We ran vdW-DF3-opt1 on Sc₂AlNbO₇ in Cm (remark: doubtful) and found that its directionally averaged hole effective mass (harmonic mean) is 3.304 mₑ.
When orthorhombic PtSi(0 0 1) surface in Pnma (film thickness 11.8 Å) is calculated with r2SCAN+rVV10 (remark: doubtful: it includes the strain energy of another functional's geometry), the surface energy per unit area is 1.88 J/m².
When a (110) film of Ta₅Mo₄Co (around 9 angstroms thick, outermost cobalt swapped out for nickel) is calculated with PBEsol, the density of electronic states g(E) within roughly 0.2 eV on either side of the Fermi level is 0.814 states/eV per atom.
We ran r²SCAN on a sheet of CaZnAsCl and found that its conduction band minimum below the vacuum level is 3.73 eV.
When neutral Cu on the Sn site (site 2 of 3) in Ni₂Au₃CuSn₆ in P3̄m1 (36 atoms per supercell, pure elements as reference) is calculated with PET-OMat-S (machine-learned potential), the defect formation energy is 1.03 eV.
We ran TM on Ti₂W₂CrMoCo₁₀ in Imm2 and found that its density of electronic states g(E) within roughly 0.4 eV on either side of the Fermi level is 0.970 states/eV per atom, its electron spin polarization in an energy window around EF is 6.92 % and its maximum site-projected spin moment is 1.687 μB.
When Y₂Ge₅ in Pmmn is calculated with HSE06, the density of electronic states g(E) within roughly 0.4 eV on either side of the Fermi level is 0.321 states/eV per atom.
We ran r2SCAN+D3(BJ)-ATM on SnO(0 1 0) surface in P2₁2₁2₁ (film thickness 8.2 Å) and found that its ionization potential (IP) is 5.41 eV. When SnO (P4/nmm) is measured, the ionisation energy is 4.65 eV (film, p-type, measured in air, photoelectron spectroscopy in air).
When BaMg₂Bi₂ in I4/mmm is calculated with HSE06, the theoretical maximum bandgap in the neighbourhood of the Fermi energy is 0.602 eV and the theoretical energy of the lowest unoccupied state relative to the highest occupied state is 0.602 eV.
We ran PET-OMat-S (machine-learned potential) on a neutral vacancy on the Sn sublattice (next to 3 Rh) in Mg₄IrRhSn₂ in P6̄m2 (32 atoms per supercell, pure elements as reference) and found that its defect formation energy is 2.60 eV.
We ran SevenNet-0 (machine-learned potential) on Sr3Mg2Al4 in C2/m and found that its Hill shear modulus is 12.73 GPa, its VRH Young's modulus is 33.82 GPa, its Hill-averaged Poisson ratio is 0.328, its aggregate compressional wave velocity VP is 4.303 km s⁻¹, its S-wave velocity of the polycrystalline material is 2.176 km s⁻¹ and its Debye temperature derived from elastic moduli is 237.0 K.
We ran PET-OMAD-S (machine-learned potential) on FePSe(0 0 1) surface in P2₁/c (film thickness 7.9 Å) and found that its surface energy per unit area is 0.83 J/m².
When Ti4GeSi in P4/mcc is calculated with r²SCAN, the theoretical electronic band gap is 0.00 eV.
We ran r²SCAN on neutral interstitial C in LaZnRhGe₂ in I4̄m2 (25-atom simulation cell) and found that its maximum atomic displacement in the host lattice is 0.316 Å.
When a neutral C interstitial in Mg2NiIn8 in P4/mmm (33-atom cell) is calculated with r2SCAN+rVV10, the density of electronic states g(E) within roughly 0.4 eV on either side of the Fermi level is 0.391 states/eV per atom.
We ran HSE06 on ScAgSnS₃(0 1 0) surface in Cmcm (film thickness 6.8 Å) and found that its theoretical Eg (direct) is 2.574 eV.
We ran PBEsol+DMFT on the (100) surface of Zn2Cr3O8 in C2/m (9.5 Å film) and found that its theoretical electronic band gap is 0.00 eV.
When Ag₂ZnCoTeO₆ in C2 is calculated with LDA (remark: doubtful: it includes the strain energy of another functional's geometry), the formation energy from the elements is -0.97 eV/atom.
We ran PBEsol on RuPtAl4 in R-3m and found that its mean atomic volume is 16.9 A^3/atom.
When LaMnFeSi₂ in I4̄m2 is calculated with r²SCAN, the mean atomic volume is 17.9 A^3/atom.
When Mg₂YNi(0 0 1) surface in Cmcm (film thickness 12.3 Å) is calculated with r²SCAN, the density of electronic states g(E) within roughly 0.2 eV on either side of the Fermi level is 0.521 states/eV per atom.
We ran HSEsol on Ti₇AgC₈ in Fmmm (dopants close together) (remark: doubtful: it includes the strain energy of another functional's geometry) and found that its binding energy Eb of the defect pair (negative for attraction) is -0.037 eV.
When AgAlSe₂(112̄0) surface in P3m1 (film thickness 3.7 Å) is calculated with HSE06, the ionization potential (IP) is 6.48 eV.
We ran r²SCAN on SrMgAg₂Zn₂(112̄0) surface in P3̄m1 (film thickness 6.8 Å) (remark: doubtful) and found that its density of electronic states g(E) within roughly 0.2 eV on either side of the Fermi level is 0.572 states/eV per atom.
When HfZr₂MoC₄(112̄0) surface in R3m (film thickness 4.8 Å) is calculated with HSE06 (remark: doubtful), the density of electronic states g(E) within roughly 0.2 eV on either side of the Fermi level is 0.350 states/eV per atom.
When Y₅CS₅(1 0 0) surface in C2/m (film thickness 5.7 Å) is calculated with r2SCAN+rVV10, the work function Φ is 3.26 eV.
We ran PBEsol on Nb₃Mo₂CrC₆ in C2/m and found that its theoretical electronic band gap is 0.00 eV.
We ran r²SCAN on substitutional Ca on the Mo site in wolframite-type NiMoO₄ (substitution level 1/4) (remark: not the ground state) and found that its cell length a is 4.509 Å, its unit-cell parameter b is 5.451 Å, its length of lattice vector c is 5.108 Å, its average distance from the dopant site to its 6 nearest neighbors is 2.265 Å and its atomic volume change ΔΩ/Ω0 is -0.416 %.
We ran HSE06 on substitutional Co on the Cu site (site 1 of 2) in Cu₃BiS₄ in I4̄2m (8.33% Co-doped) and found that its density of electronic states g(E) within roughly 0.4 eV on either side of the Fermi level is 0.294 states/eV per atom.
When the (110) surface of ZrPbO4 in I41md (7.4 Å film) is calculated with r²SCAN, the ionization potential (IP) is 7.82 eV.
We ran PET-MAD-S 1.6 (machine-learned potential) on TiNb₂C₂(1 1 0) surface in C2/c (film thickness 13.3 Å) and found that its surface energy per unit area is 3.29 J/m².
We ran LDA on ScNbGe(0 0 1) surface in P4/nmm (film thickness 14.8 Å) and found that its density of electronic states g(E) within roughly 0.2 eV on either side of the Fermi level is 0.932 states/eV per atom.